DFT results

Within GGA-PBEsol, a neutral Mo vacancy (Vac<sub>Mo</sub>) in TaV<sub>4</sub>Mo (space group F-43m) (24 atoms per supercell, pure elements as reference) is found to have an energy of formation of 6.2 eV.

Within GGA-PBE, Ti<sub>3</sub>CoPt<sub>2</sub>GeSi<sub>2</sub> (space group Amm2) is found to have an enthalpy of mixing ΔH<sub>mix</sub> from the P31m end members Ti<sub>3</sub>Co<sub>3</sub>GeSi<sub>2</sub> and Ti<sub>3</sub>Pt<sub>3</sub>GeSi<sub>2</sub> of -2.135 meV per atom.

ZrTiGe<sub>2</sub>(010) surface (space group Amm2) (d<sub>slab</sub> = 7.7 Å) was studied in DFT-LDA, where its surface energy per unit area equals 1.8 J m⁻².

Within GGA-PBEsol, In<sub>3</sub>GaAs<sub>4</sub> (space group Pm) is found to have a formation energy of -0.2 eV atom⁻¹.

Within GGA-PBE, a neutral Al vacancy (V<sub>Al</sub>) (next to 4 Pt and 4 Rh) in RhCoPtAl<sub>3</sub> (space group P4mm) (24 atoms per supercell, pure elements as reference) is found to have an energy of formation of 1.7 eV.

A neutral In antisite on the Ga site (In<sub>Ga</sub>) (site 2 of 3) in InGa<sub>3</sub>Te<sub>4</sub> (space group P3m1) (supercell of 32 atoms) was studied in PBE+D3(BJ), where its mean outward NN displacement Δr around the defect equals 0.123 Å and its maximum change in position of a host atom equals 0.166 Å.

WMoSe2Te2 (space group Pmn21) was studied in PET-MAD-S 1.6+D3(BJ) (machine-learned potential), where its lowest ω<sub>opt</sub>(Γ) (< 0 if imaginary) equals 17.18 cm⁻¹.

InGaN<sub>2</sub> (space group P-4m2) was studied in GFN1-xTB (tight binding), where its VRH shear modulus G equals 39.82 GPa, its Young's modulus (Voigt–Reuss–Hill average) equals 103.7 GPa, its enthalpy of mixing ΔH<sub>mix</sub> from the F-43m end members GaN and InN equals -63.30 meV per atom, its Poisson's ratio (Hill) equals 0.302, its polycrystalline longitudinal elastic wave velocity v<sub>l</sub> equals 4.860 km/s and its speed of sound (shear waves, polycrystal) equals 2.587 km/s.